We ran PBE on the (100) surface of HfTiO4 (C2/m) (5.0 Å film) and found that its conduction band minimum below the vacuum level is 3.23 eV.
We ran PBEsol+D3(BJ) on Hg3Sb2S2Cl8 (No. 12) and found that its calculated energy gap is 2.72 eV.
We ran LDA on the (100) surface of In3GaTe2Se2 (C2) (12.2 Å film) (remark: doubtful: the cells may differ in a second way, such as a distortion that only some of them made, so their differences needn't come from the stated change) and found that its valence band maximum below the vacuum level is 5.10 eV.
When gallium replacing silicon (site 1 of 2) in Sr3LaSi8 (No. 155) (1 in 16) is calculated with r2SCAN+SOC, the mean density of states in a window of roughly ±0.4 eV centred on E_F is 0.263 states/eV per atom.
We ran MACE-MPA-0 (machine-learned potential) on LiY3S3Se2 (No. 189) and found that its bulk modulus B is 38 GPa.
We ran LDA on a (001)-oriented surface of W2Mo (No. 139) (4.7 Å film) (remark: doubtful: it includes the strain energy of another functional's geometry) and found that its surface energy σ is 4.61 J m-2.
When a (010)-oriented surface of La2YLuO6 (No. 8) (5.7 Å film) is calculated with PBE, the surface energy σ is 1.09 J m-2.
We ran PET-MAD-S 1.6 (machine-learned potential) on CuAu-I-type Ga2SbAs and found that its bulk modulus B is 56 GPa.
We ran PBE+D3 on Cd substituting for Bi in a sheet of BiSbSeTe2 (1 in 4) (remark: doubtful) and found that its work function Φ is 5.19 eV.
We ran PET-MAD-S 1.6 (machine-learned potential) on a (010)-oriented surface of NbMo5 (No. 65) (4.5 Å film) and found that its surface energy σ is 2.69 J m-2.
We ran LDA on a neutral V vacancy in rutile VO2 (P42/mnm) (24-atom cell) and found that its mean outward NN displacement Δr around the defect is 0.099 Å and its greatest distance moved by any host atom is 0.279 Å.
When Y6TaNbO14 (No. 12) is calculated with MACE-MPA-0+D3(BJ) (machine-learned potential), the formation energy is -3.57 eV atom⁻¹.
We ran rev-vdW-DF2 on a neutral sulfur vacancy defect (next to 3 W) in WSnS2Se2 (No. 156) (24-atom cell, from the pure elements) and found that its formation energy E_f is 4.09 eV.
When copper replacing manganese in LiMnPO4 (lithium manganese phosphate) (No. 82) (1 in 5) is calculated with vdW-DF-cx (remark: doubtful: it includes the strain energy of another functional's geometry), the substitution energy E_sub is 2.16 eV.
When germanium replacing indium in InAlAs2 (No. 160) (under -1.2% of biaxial strain in the (0001) plane ({111} on the underlying cubic axes), 1 in 7) is calculated with PET-OMAD-S (machine-learned potential), the substitution energy E_sub is 0.44 eV.
We ran PBEsol on a (010)-oriented surface of GeSi5 (No. 44) (17.4 Å film, hydrogen-capped) and found that its z_max − z_min of the non-H nuclei in the slab is 15.48 Å and its smallest separation between two non-hydrogen atoms is 2.346 Å.
When a (110)-oriented surface of rocksalt tin selenide (No. 225) (18.9 Å film) is calculated with LAK (remark: doubtful: it includes the strain energy of another functional's geometry), the surface energy σ is 0.13 J m-2.
We ran PBE on a neutral antimony antisite on the gallium site in In2GaAlSb4 (No. 115) (32-atom cell) and found that its mean outward NN displacement Δr around the defect is 0.222 Å and its greatest distance moved by any host atom is 0.225 Å.
When the (010) surface of orthorhombic MgSiN2 (Pna21) (9.7 Å film) is calculated with LDA, the conduction band minimum below the vacuum level is 2.98 eV.
We ran SevenNet-0+D3(BJ) (machine-learned potential) on a neutral antimony vacancy defect in SbSI (antimony sulfoiodide) (No. 62) (24-atom cell, from the pure elements) and found that its formation energy E_f is 2.26 eV.
We ran PBE on a (110) thin film of CuGaAl (about 8 Å thick) and found that its mean density of states in a window of roughly ±0.2 eV centred on E_F is 0.483 states/eV per atom.
When Al2GaTe2S2 (No. 6) is calculated with PBE, the average volume per atom is 26.7 Å³ per atom.
When an isolated sheet of orthorhombic antimony selenide (No. 62) (1 layer) is calculated with optB88-vdW, the calculated energy gap is 0.84 eV. When bulk Sb2Se3 (Pnma) is measured, the band gap is 1.2 eV (300 K).
When Ca4Se3O (Pm-3m) is calculated with MACE-MPA-0 (machine-learned potential), the bulk modulus B is 52 GPa.
We ran PW91 on Pt substituting for Ru in IrRu (R-3m) (1 in 16) and found that its mean density of states in a window of roughly ±0.4 eV centred on E_F is 0.945 states/eV per atom.
When a neutral carbon antisite on the nitrogen site (site 1 of 2) in Ti4CN3 (No. 47) (32-atom cell) is calculated with LDA, the mean outward NN displacement Δr around the defect is -0.009 Å and the greatest distance moved by any host atom is 0.020 Å.
We ran HSE06@PBE on a (110)-oriented surface of c-silicon (3.8 Å film, hydrogen-capped) and found that its calculated smallest direct gap is 2.869 eV. As measured, bulk Si (Fd-3m) has a smallest direct gap of 3.4 eV (298 K, at Γ).
We ran PBE on a neutral aluminum vacancy defect (site 2 of 3) in GaAl3O6 (No. 146) (40-atom cell) and found that its largest local magnetic moment (spin contribution) is 0.353 μB.
We ran r2SCAN on a (110)-oriented surface of L10 PdPt (13.6 Å film) and found that its average nearest-neighbor distance is 2.736 Å, its slab thickness between the outermost nuclei is 11.88 Å and its min. internuclear distance is 2.693 Å.
When an isolated sheet of 1T-platinum diselenide (No. 164) (2 layers) is calculated with PBE, the conduction band minimum below the vacuum level is 4.60 eV.
When a (11-20)-oriented surface of In2AlAs2Sb (No. 156) (6.5 Å film) is calculated with HSE06, the calculated smallest direct gap is 1.080 eV.
We ran PBEsol on a neutral Cu-on-Mg antisite (next to 12 Cu and 4 Mg) in Mg3CdCu8 (P-4m2) (24-atom cell, from the pure elements) and found that its formation energy E_f is 0.86 eV.